Calculated properties

| Crystal | Symmetry | Case | Functional | Remark | Result |
|---|---|---|---|---|---|
| clean gold (111) surface | - | ordered monolayer of the amine C8H19N (R-NH2 → RNH2*, R = octyl), 2-molecule cell, 5.49 molecules/nm² | optB88-vdW on rev-vdW-DF2 geometries | this kind of calculation missed its lab check; such changes were mostly too negative; noisy by about 0.05 eV; without the herringbone reconstruction; not every molecule is bonded to the surface | work function change upon coating -2.12 eV |
| reaction SiH4* → SiH3* + H* on Si-terminated NiSi2(111) precovered with 5.2 CH2CHCH2 per nm² | - | cell cross-section 1.15 nm^2 | r²SCAN+rVV10//rev-vdW-DF2 | the same calculation in rev-vdW-DF2 missed its lab check on clean surfaces' barriers; the layer has a lower arrangement that the search missed; the surface itself rearranges; the search may have missed a lower arrangement of the layer | ETS − E(gas-phase reactant) 1.15 eV |
| bare Cu(111) surface | - | F atom (bonded to Sn, and to 2 Cu of the surface) of intact adsorbed SnF4, coverage = 1.14/nm2 | r²SCAN ΔSCF on r²SCAN+rVV10 geometries | its lab check passed, but had no case like this; partly dissociated, with a bond stretched by over 18% | EB(F 1s) (EF = 0, calibrated to one experimental line) 683.64 eV |
| heavily titanium-doped ZnO (P63mc, 6.25% of the zinc replaced, 2.6×10²¹ dopant atoms/cm³) | - | dopants neutral and periodically arranged, cell fixed at undoped r2SCAN, Wyckoff site symmetry m, no SOC | LAK on r²SCAN geometries | the same calculation in HSE06 missed its lab check; another form is close in energy, and other methods may prefer it | height of the Fermi level above the valence band top 3.159 eV; doping-induced increase in optical bandgap 1.919 eV; electron optical effective mass 0.605 mₑ; bare plasma energy 2.46 eV |
| extra H atom at an interstitial site near the amorphous HfO2/amorphous SiO2 interface | - | 4.0 Å inside a-HfO2 from interface 1, coordinated by 1 O (q = +2) or 3 Hf (q = -1), EF = EV of a-HfO2, H2 molecule reference | HISS | one site in one model; not converged with the cell's size; not checked against measurements | ΔHf (q = +2) -4.25 eV |
| gaseous WOS | - | name: oxosulfidotungsten | binary-encounter-Bethe (BEB) theory on G0W0 levels//ωB97X-D3(BJ) | not checked against measurements; a ground state's spin is unsure; spin-contaminated | total electron-impact ionization cross section at the peak 11.0 Å²; electron energy E_max at peak ionization cross section 67 eV |
| bare Al(111) surface | - | surface Al atom (bonded to 9 Al, and to Ti of the adsorbate; 0.1 Å above the adsorbate-free surface's top heavy atom; one of 2 alike) beside intact adsorbed Ti(NMe2)4, coverage = 0.91/nm2 | RPBE ΔSCF on r²SCAN+rVV10 geometries | its lab check passed, but had no case like this; partly dissociated, with a bond stretched by over 18% | EB(Al 2p3/2) (EF = 0, calibrated to one experimental line) 72.49 eV; aluminum 2p3/2 core-electron binding energy shift (ΔCEBE) from the same level in the substrate -0.15 eV |
| the reaction TiCl4* + H* → TiCl3* + HCl* on Si-terminated C54-TiSi2(111) precovered with 17.6 H per nm² | - | 1.36 nm² cell | RPBE//rev-vdW-DF2 | the layer has a lower arrangement that the search missed; the barrier may be too high, as the path starts above the reactants' lowest state; the surface itself rearranges; the layer rearranges into a higher form than its reference, and a lower one may exist; the search may have missed a lower arrangement of the layer; may include a further rebuilding of the surface; it binds differently on the clean surface | change in transition-state energy from the clean surface, with both energies relative to the gas 0.86 eV |
| rearranged form of α-cristobalite SiO2(101) with NH2 | - | recoil ejection of Si(NH2) from the surface, kick along the outward normal to the group Si(NH2) as a whole, which has 3 Si-O bonds to the surface and whose Si lies 2.35 Å below the highest atom, 1.63 nm² cell at 0 K | r2SCAN meta-GGA | not checked against measurements | neutral Si(NH2) removal energy at frozen geometry 15.77 eV |
| aqueous oxidation of the Si-Si bond of SiH(OH)2-SiH3 (a silicon cluster model) by H2O2 with F⁻ | - | 3 extra waters included explicitly, relative to the preassociated etchant at 1 M, multistep oxidation path | ωB97M-V/SMD//B3LYP-D4 | this method missed its lab check | free energy of the pre-reaction complex with respect to the isolated reactants at 25 °C 3.3 kJ mol⁻¹; ΔG_TS1 referenced to the separate reactants (Si–O bond making and H transfer, T = 25 °C) 54.3 kJ mol⁻¹; Gibbs energy of the addition intermediate at 25 °C measured from the isolated reactants 49.9 kJ mol⁻¹; relative Gibbs energy of TS2 at 25 °C (forming Si–O, breaking Si–Si and O–O, 2 H transfers, separated reactants = 0) 63.0 kJ mol⁻¹; ΔG(separated reactants → product complex) at 25 °C -542.4 kJ mol⁻¹ |
| bare monoclinic HfO2 (-111) slab | - | band of the rock of CH3 bonded to Si (mixed with the antisymmetric Si-C stretch of CH3 bonded to Si; the 3rd highest in wavenumber of 3 such; one mode per cell) at the reacting site after the step SiMe2(NMe2)2 → SiMe2(NMe2)* + NMe2*, supercell cross-section 1.3 nm² | DFT (PBEsol) | such values missed their lab check in r2SCAN+rVV10; the product may have lower forms | harmonic wavenumber 660 cm^-1 |
| zinc- and titanium-codoped wurtzite AlN, with 16.7% and 16.7% of cation sites occupied, respectively | - | ε = +3% (biaxial), (0001) film, Al32Zn8Ti8N48 SQS supercell, collective wurtzite-to-wurtzite inversion via the layered-hexagonal geometry | r²SCAN+rVV10 | - | average volume per cation in the transition-state structure 20.03 Å^3; axial ratio c/a at the transition state 1.337; calculated E_gap (at the transition state) 0.34 eV |
| polar Pca2₁ phase of Hf0.75Zr0.25O2 with 12.5 cat.% Gd and compensating vacancies on 3.12% of O sites | - | fully relaxed Hf21Zr7Gd4O62 supercell, one special quasi-random structure | r2SCAN meta-GGA | not checked against measurements | unit-cell edge length a 5.281 Å; b lattice parameter 5.087 Å; unit-cell dimension along the c axis 5.141 Å |
| zinc sulfide (ZnS) | F-43m, cubic | chlorine replacing sulfur at the intrinsic stacking fault on the (111) plane, q = +1 | r2SCAN meta-GGA | not checked against measurements | dopant segregation energy at the site closest to the fault plane, taken from the side of the polar fault with the lower dopant energy, negative values meaning segregation is favored -0.002 eV; minimum segregation energy over sites near the planar fault, for the side of the polar fault on which the defect has the lower energy, negative if bound to the fault -0.011 eV |
| Ni2Si | Pnma | free-standing 0.76 nm diameter [001] nanowire, 30 atoms per repeat, as Ni20Si10 | PBEsol on rescaled r²SCAN geometries | this method missed its lab check on elements' work functions | work function 4.76 eV |
| free-standing (111) slab of polar orthorhombic (Pca21) Hf0.5Zr0.5O2 with 6 cation layers | - | polar axis c, Hf and Zr in alternate planes, with 1 × (OH⁻ added on the positive face and H⁺ added on the negative face), doped with 1 Si for Hf per 45 Å² cell, dopants in the outermost cation layer at the polarization's negative face | one-shot HSE06 on r²SCAN+rVV10 orbitals and geometries | the same calculation in r2SCAN+rVV10 missed its lab check; includes a lasting rearrangement of the host | segregation energy relative to the film center (negative = favorable) -1.476 eV per Si |
| Ga-Zn-O in the amorphous phase (Ga:Zn at. ratio 5:1) | - | O atom (bonded to 2 Ga and 1 Zn; 3.74 Å from the defect) at an O vacancy holding one H (charge -1; as H on metal; the missing O was bonded to 3 Ga; nearest metals Ga at 1.9 Å, Ga at 2.0 Å, Ga at 2.5 Å, Ga at 2.9 Å and Zn at 3.0 Å) | r2SCAN meta-GGA | such values missed their lab check; a learned potential made the glass; metals trap two of the electrons; includes a lasting rearrangement of the glass | oxygen-17 quadrupolar coupling C_Q 4.55 MHz; asymmetry ηQ of the quadrupole coupling tensor 0.71 |
| rutile-structured SnO2 (110) surface without adsorbates | - | etch step PF3(g) → F (on 1 Sn) + PF2 (on 1 O and 1 Sn) (PF3 breaking its P-F bond), supercell cross-section 1.29 nm² | HSE06-D3(BJ)//r²SCAN+rVV10 | not checked against measurements; sensitive to the slab's thickness | energy of adsorption before reaction (negative = favourable) -0.69 eV; product energy minus the sum of the isolated reactant energies -1.98 eV |
| In-Zn-O in the amorphous phase (In:Zn at. ratio 1:3) | - | Zn atom (neighbours O at 1.92, 1.93, 1.98 and 2.08 Å; nearest metal In at 2.90 Å; 2.21 Å from the defect) at an O vacancy (charge +2; the missing O was bonded to 1 In and 2 Zn; nearest metals Zn at 2.2 Å, In at 2.2 Å, Zn at 2.2 Å, Zn at 2.5 Å and Zn at 2.8 Å) | LAK on r²SCAN geometries | such values missed their lab check; a learned potential made the glass | ⁶⁷Zn quadrupolar coupling constant C_Q 25.2 MHz; asymmetry ηQ of the quadrupole coupling tensor 0.34 |
| Si segregated to the coincidence interface between Ru(0001) and TiN(001) | - | areal solute density 1/1.01 nm⁻², commensurate 16:11 surface cells, θ = 4.3°, ε(TiN) = 3.1%, -0.2% | RPBE | the same calculation in r2SCAN missed its lab check; an idealized interface, with no sites tried inside the TiN | Rice-Wang ΔW_sep per solute, solute retained on the cleaved TiN surface (< 0 embrittling) 2.35 eV |
| the aqueous conversion of [Cu(C10H13N2O8)]⁻ (octahedral, doublet, ligand bound by 2 amine N and 4 carboxyl O, protonated at carboxyl O) to [Cu(C10H13N2O8)(H2O)]⁻ (octahedral, doublet, ligand bound by 2 amine N and 3 carboxyl O, protonated at carboxyl O) | - | balanced by liquid water; ligand, in any protonation state: ethylenediaminetetraacetate | ωB97M-V/SMD//B3LYP-D4 with 12 explicit outer waters and a learned potential's vibrations | not checked against measurements; unsure by about 10 kJ/mol | change in standard Gibbs free energy at 25 °C 13.0 kJ mol⁻¹ |
| the reaction SiFI2* → SiI2* + F* on Co/Si-terminated CoSi2(110) | - | - | optB88-vdW//rev-vdW-DF2 | the same calculation in rev-vdW-DF2 missed its lab check | activation energy from the adsorbed reactant 0.80 eV |
| reactant complex (RC) for the ligand-exchange reaction RuF5 + GeH4 → RuHF4 + GeH3F in the gas phase | - | on the quartet potential energy surface | ωB97X-D3(BJ) | - | scissile Ru–F bond distance 1.85 Å; Mayer bond index of the Ru-F bond that the reaction cleaves 0.80; scissile Ge–H bond distance 1.62 Å; Mayer bond index of the Ge-H bond that the reaction cleaves 0.55; distance between the Ru and H atoms that become bonded in the reaction 1.82 Å; MBO(Ru–H) for the bond formed during the reaction 0.38 |
| Si0.5Ge0.5(100), with OH on each dimer's Si and H on its Ge, on alternate sides of the row | - | Al atom (in C2H6Al; bonded to 2 C, and to O of the surface) of reacted AlMe3 (split into C2H7AlO (with OH from the slab, with no bond to the surface) and CH3 (on Si)), coverage 0.82 per nm² | HSE06 ΔSCF on r²SCAN+rVV10 geometries | its lab check passed, but had no case like this; one random arrangement of the alloy; its calibration, in a metal, may not carry over; other products may be lower | Al 2p3/2 binding energy (referenced to the vacuum level of the adsorbate-free surface, calibrated to one measured line) 77.82 eV |